Formula, Space group, Case, Theory, Remark, Result
a free-standing (101) film of 6 cation layers cut from rutile (P42/mnm) GeO2, -, "2×1 cell, with 2 × (O replaced by 2 F) on each face per 46 Å² cell", r2SCAN+rVV10, not checked against measurements, mean bond length of O bound to 3 cations (at the surface) 1.91 Å; mean Bader charge of O bound to 3 cations (at the surface) -1.28 e
hafnon (hafnium(IV) silicate), -, "Zr(i) diffusion, path: the lowest for long-range travel along one line, charge +2", PBEsol, not checked against measurements, lowest principal value of the saddle's elastic dipole less the ground state's orientation average (positive if it expands the crystal) -6.7 eV; middle principal value of the saddle's elastic dipole less the ground state's orientation average (positive if it expands the crystal) 1.8 eV; highest principal value of the saddle's elastic dipole less the ground state's orientation average (positive if it expands the crystal) 9.3 eV
GaN(0001) with F at three quarters of a monolayer relative to the top Ga layer, -, "etch step *GaF + *N + HF(g) + H2O(g) → *GaF-F + *N-H + H2O(g), where F is shared with Ga (HF splitting its H-F bond over GaF and N, with H2O as the proton's relay), starting geometry around one N atom: N-Ga bonds of 1.95, 1.97, 1.98 and 1.99 Å, in a cell of 1.05 nm²", rev-vdW-DF2//r2SCAN+rVV10, not checked against measurements; other bonds change too; the polar slab has an unscreened field; the product isn't quite the equation's, "reaction energy (from the separated reactants to the adsorbed products, before desorption) -1.73 eV"
an As vacancy near the interface of pseudomorphic In0.5Ga0.5P on GaAs(001), -, "7.7 Å into the GaAs from interface 1, at a site bonded to 4 Ga, Fermi level at the VBM of GaAs, against grey As", r2SCAN, one site in one model; not checked against measurements, formation energy (charge +3) 3.83 eV; formation energy (charge +2) 3.66 eV; formation energy (charge +1) 3.25 eV; formation energy (charge 0) 3.73 eV; formation energy (charge -1) 4.16 eV
the reaction SiHCl3* → SiCl3* + H* on Si-terminated C54-TiSi2(111) precovered with 3.9 (Cp) per nm², -, 1.82 nm² cell, rev-vdW-DF2, this method missed its lab check on clean surfaces' barriers; the layer has a lower arrangement that the search missed; DFT didn't follow the whole path; the saddle is mainly another motion than the bond's breaking; the clean surface's cell may differ in width; the clean surface's value is doubtful; it binds differently on the clean surface, "energy of the transition state less that on the clean surface, both relative to the gas 1.79 eV"
self-trapped holes (a peroxide at charge +2) in amorphous In-Ga oxide (In:Ga = 1:5), -, "spread over atoms within a few Å of an O site at the VBM, d(O–Ga) originally 1.77 and 1.78 Å", HISS, "a learned potential made the glass; not checked against measurements, and a related check on crystals missed; one site in one model", transition level below conduction band (+2/0) 2.49 eV; transition level above valence band (+2/0) 1.65 eV
bare RuAl(110), -, "surface Al atom (bonded to 6 Ru and 3 Al, and to 2 C of the adsorbate; 0.2 Å below the adsorbate-free surface's top heavy atom) beside intact adsorbed RuCp2, coverage 1.00 per nm²", r2SCAN ΔSCF on r2SCAN+rVV10 geometries, "its lab check passed, but had no case like this; partly dissociated, with a bond stretched by over 18%; its calibration, in a metal, may not carry over; at best metastable, as a reacted form is lower", "core-level Al 2p3/2 binding energy (from the Fermi level, calibrated to one measured line) 72.01 eV"
α-aluminium oxide, "R-3c, #167", "complex formed by C at the O position and Mg at the Al position, charge 0, spin 1/2, about C1 symmetry, nucleus: Mg with 5 O at 1.94 to 2.17 Å, part of the defect, 2.44 Å from the atom with the most spin", DD-PBE0 on HSE06 geometries, the isotropic part lacks core polarization, isotropic ²⁵Mg hyperfine coupling a -1.92 MHz; axial ²⁵Mg hyperfine coupling b (A∥ = a + 2b) -0.97 MHz
magnesium aluminium oxide spinel, "Fd-3m, #227", Li interstitial, DD-RSH-CAM, -, "distance from the Li atom to its nearest neighbour, Mg (charge +1) 2.03 Å"
"SiO2(101) (α-cristobalite, 4.9 single silanols/nm²)", -, "band of the O-H stretch of OH bonded to La (one mode per cell) at the reacting site before the step La-O-H* + HfCl4 → La-O-HfCl3* + HCl (earlier: LaCp3 binds at O-H and loses Cp as CpH, then H2O replaces the grafted group's Cp with OH, releasing CpH (twice)), 1.6 nm² surface cell", PBEsol, "other bonds also changed, which the equation doesn't show", mean length of the stretching bonds 0.968 Å
cubic yttrium(III) oxide, -, "Sn at the Y position, charge -2, spin 1/2, on the Y site with 6 O at a mean 2.28 Å, about C3 symmetry, nucleus: Sn with 3 O at 2.39 to 2.40 Å, part of the defect and with the most spin", HSE06, this charge is never the stable one, net spin on the atom (in its Voronoi cell) 0.427 electrons; net s spin on the atom (in its PAW sphere) -0.007 electrons; net p spin on the atom (in its PAW sphere) 0.235 electrons; net d spin on the atom (in its PAW sphere) 0.007 electrons; net f spin on the atom (in its PAW sphere) 0.001 electrons
amorphous In-Ga oxide (In:Ga = 1:2), -, "O atom (bonded to 1 In and 2 Ga; 3.60 Å from the defect) at interstitial H (charge -1; as H on metal; nearest metals Ga at 1.6 Å, In at 2.5 Å, Ga at 2.7 Å, Ga at 2.8 Å and In at 3.5 Å)", r2SCAN, "not checked against measurements; a learned potential made the glass; usually not the lowest form at this charge; includes a lasting rearrangement of the glass; without the cell's charged background, about 0.2 eV higher per unit of positive charge; with the core hole its sign may differ", initial-state O 1s binding-energy shift (relative to its element's mean in the defect-free film) -0.27 eV; initial-state O 1s binding-energy shift (relative to the same atom without the defect) 0.07 eV